{"formula": "LiRh₇O₁₂", "sg": "No. 146", "xc": "r2SCAN", "remark": "the magnetic order is undecided", "net magnetization [μB per atom]": 0.00}
{"formula": "Ca7BiCu16O32", "sg": "P-4", "xc": "r2SCAN+U", "net magnetization [μB per atom]": 0.00}
{"formula": "GeAsSe", "sg": "No. 52", "xc": "HSE06+D3", "net magnetization [μB per atom]": 0.00}
{"formula": "Y₂Zr₂N₃", "sg": "No. 166", "xc": "r2SCAN", "net magnetization [μB per atom]": 0.00}
{"formula": "PdInTe₄", "sg": "No. 63", "xc": "r2SCAN+rVV10", "net magnetization [μB per atom]": 0.00}
{"formula": "Ba3TiO4(O2)", "sg": "I4/mcm", "xc": "r2SCAN", "net magnetization [μB per atom]": 0.00}
{"formula": "SrCaTe2", "sg": "R-3m", "xc": "r2SCAN+rVV10", "net magnetization [μB per atom]": 0.00}
{"formula": "Zr15WN16", "sg": "Im-3m", "xc": "r2SCAN", "net magnetization [μB per atom]": 0.00}